DFT-r2SCAN predicts that rhenium at the Σ9 (221)[11̄0] symmetric tilt grain boundary in bcc molybdenum (area per solute atom of 0.89 nm²) (remark: only its sign was checked against measurements) has a Rice-Wang ΔW_sep per solute, no solute migration to a better surface site after cleavage (< 0 embrittling) of 0.75 eV and a ΔW_sep (solute at its as-cleaved surface site) of 0.13 J/m^2.